{"formula": "Cu4La3P4O2", "sg": "I4/mmm", "case": "relaxed using the r2SCAN functional", "xc": "LAK + Boltzmann transport with a constant mean free path", "remark": "the same calculation in r2SCAN missed its lab check; may not be converged; so anisotropic that a polycrystal's value can lie far from the mean", "Hall carrier concentration nH at 295 K (from the magnitude of the mean RH) [×10²² cm⁻³]": 0.584, "Hall-effect mobility at 295 K per nm of carrier mean free path [cm² V⁻¹ s⁻¹]": 3.13}